1. AgTe2 (P-3m1, #164): r2SCAN+rVV10 ΔH_f 0.02 eV/atom
2. CsSb3O4I2 (P1, #1): r2SCAN, static, by perturbation theory powder d_eff in the static limit 14.78 pm/V, static second-harmonic d coefficient for like polarizations in the most favorable direction 23.42 pm/V
3. NiRuIr2 (I4/mmm): DFT-r2SCAN ΔH_f 0.03 eV/atom
4. ZrNi3 (P63/mmc, #194): DFT-r2SCAN root-mean-square Fermi speed ⟨v_F²⟩^(1/2) 4.19 10⁵ m/s
5. Li6SrCa2O6 (R-3): DFT-r2SCAN hole effective mass in the heaviest direction 2.96 m_0, splitting between the top two valence bands at the VBM 0.00 eV, smallest splitting between the lowest and next conduction bands near the conduction band minimum 0.76 eV, minimum VB1–VB2 splitting over states near the VBM 0.00 eV
6. Hf2N2S (P-3m1, #164): r2SCAN+rVV10 static dielectric constant 22.0
7. ScNi (Pm-3m, #221): DFT-r2SCAN line resistivity at 8 nm linewidth and 300 K (square cross-section, r2SCAN) 13.3 μΩ-cm
8. LuCo2B2 (I4/mmm, #139): phonons alone in PBEsol, at 300 K electron mean free path at room temperature 9.9 nm
9. CaMgAs2O7 (C2, #5): r2SCAN+rVV10 total magnetic moment per atom 0.00 Bohr magnetons per atom
10. Hf4InC2S (P-6m2, #187): DFT-PBEsol square-wire resistivity ρ (w = 8 nm, T = 300 K) 30.3 μΩ-cm
11. tin(II) selenide (SnSe) (R3m, #160): DFT-r2SCAN density 5.89 g/cc, E_compound − E_competing phases 42 meV per atom, crystal binding energy relative to isolated atoms 3.31 eV/atom; vs lab value: SnSe (Pnma): density = 6.179 g/cm³ (273 K), cohesive energy = 619 kJ/mol, or 3.21 eV per atom (heats of formation)
12. H2OF3 (P2, #3): r2SCAN+rVV10 calculated minimum direct energy gap 2.60 eV
13. Ba2TbSbO6 (Fm-3m, #225): DFT-r2SCAN ΔH_f -2.95 eV/atom
14. LaPSeS3 (I41cd): r2SCAN+rVV10 ΔH_f -1.26 eV/atom
15. K2NbSbO6 (I4/mmm, #139): G₀W₀@r2SCAN (with r2SCAN's spin-orbit coupling added) smallest direct bandgap in single-shot GW (G₀W₀) with spin–orbit effects 4.13 eV, calculated G0W0+SOC direct–fundamental gap difference 0.05 eV
16. selenium diiodide (SeI2) (P42/mnm, #136): rev-vdW-DF2 atomic volume 40.7 Å3/atom
17. BaMn2Bi2 (P-3m1, #164): DFT-r2SCAN atomic volume 32.2 Å3/atom
18. Li4Ni3FeO8 (P-1): r2SCANh maximum atomic magnetic moment μ_max 3.96 μB, magnetization 0.00 T, energetic preference for ferromagnetism over the lowest-lying alternative ordering -5 meV per magnetic atom
19. ZrNF (P21/c): DD-r2SCANH with spin-orbit coupling bandgap difference (lowest direct − fundamental, DD-r2SCANH) 0.47 eV
20. InGaS2 (P-1, #2): DFT-r2SCAN ΔH_f -0.69 eV/atom
21. Zr3NbFe8 (R3m): DFT-r2SCAN total magnetic moment per atom 1.22 Bohr magnetons per atom
22. KScTe2 (R3m), element: K: r2SCAN+rVV10, harmonic lowest zone-center optical phonon frequency (dispersion-corrected r2SCAN, negative if imaginary) 92 cm⁻¹, maximum Γ-point phonon frequency ω_max (r²SCAN, no non-analytic term correction) 248 cm⁻¹, lowest cell-doubling phonon frequency (r2SCAN, negative if imaginary) 32 cm⁻¹, softest unstable phonon frequency calculated with the r2SCAN functional (negative, or 0 if there is none) 0 cm⁻¹, highest phonon frequency calculated with r2SCAN 256 cm⁻¹, average phonon frequency (r2SCAN) 121 cm⁻¹
23. CsKCl2F2 (I4mm, #107): DD-r2SCANH with spin-orbit coupling bandgap difference (lowest direct − fundamental, DD-r2SCANH) 0.00 eV
24. KTaSiO5 (Imm2, #44), no spin: DFT-r2SCAN ΔH_f -2.94 eV/atom